Task: estimate the TM result for a neutral Li antisite on the Mo site in O3-LiMoO2 (pure-element reservoirs, 28-atom supercell) (remark: doubtful: it includes the strain energy of another functional's geometry).
Answer: E_form -2.5 eV